First-principles data

low-cristobalite SiO2(101) (single-silanol coverage: 4.9 nm⁻²), band of the Si-O stretch of OH bonded to Si (mixed with the motion of the slab's own bonds; the lower in wavenumber of 2 such; one mode per cell) at the reacting site after the step O-H* + Hf(MeCp)2Me(OMe) → O-Hf(MeCp)2(OMe)* + CH4, supercell cross-section 1.6 nm² by PBEsol (remark: the product may have lower forms) -> mean bond length ⟨r⟩ of the stretching bonds 1.632 Å